Calculated properties

## tetragonal Co4Pd4PtNi4 in I4/m
optPBE-vdW results
remark: doubtful: it includes the strain energy of another functional's geometry
E_mix (ref. Co4Pt5Ni4 and Co4Pd5Ni4, both I4/m): 9.931 meV per atom